Computed values

Bi4 O4 Se3 [I4mm]
functional: r2SCAN+D4
V/N: 27 Å³ per atom